Computed values

[PBE0] Sr2Br3F13 (P-1): static εr = 6.6